Simulation summary

* amorphous SiO₂ with 4.1 OH groups per square nanometer, reaction O-H* + O-SiH2I* → (O)2SiH2* + HI (later ligand exchange; following O-H* + SiH2I2 → O-SiH2I* + HI; the grafted Si is bonded to one O of the surface), 1.45 nm² surface cell: r²SCAN+rVV10 (remark: one patch of a glass that a learned potential made) d(H–I) at the TS (bond formed) 2.52 angstrom, d(Si–O) at the TS (bond formed) 1.88 angstrom, d(H–O) at the TS (bond formed) 1.55 angstrom, R(O-H) in the transition-state geometry, shorter of the two bonds broken 0.99 angstrom, R(O-H) in the transition-state geometry, longer of the two bonds broken 1.02 angstrom, R(Si-I) in the transition-state geometry, bond broken 2.87 angstrom
* 2×1-reconstructed Si(100) with each dimer atom terminated by one H, reaction Si-H* + SiH2I2 → Si-SiH2I* + HI (ligand exchange on a hydrogen-ended surface), 1.18 nm² surface cell: r²SCAN+rVV10 d(H–I) at the TS (bond formed) 2.40 angstrom, d(Si–Si) at the TS (bond formed) 2.69 angstrom, R(Si-H) in the transition-state geometry, bond broken 1.73 angstrom, R(Si-I) in the transition-state geometry, bond broken 3.42 angstrom, lower bound on the imaginary mode frequency at the first-order saddle point 218 cm^-1